First-principles data

* hafnium niobium nitride (Hf2Nb3N5) (space group #166), at a pressure of 20 GPa: r2SCAN V/N 10 Å^3/atom